DFT results

baddeleyite-type HfO$_2$, Lu dopant on a Hf site paired with a Lu dopant on a Hf site, charge -1, spin 1/2, about C1 symmetry, nucleus: Hf with 7 O at 2.05 to 2.21 Å, 2.1 Å from the atom with the most spin
functional: DD-PBE0 on HSE06 geometries
remark: this charge is never the stable one; the isotropic part lacks core polarization
isotropic ¹⁷⁷Hf hyperfine coupling a: -20.7 MHz
axial ¹⁷⁷Hf hyperfine coupling b (A∥ = a + 2b): -0.77 MHz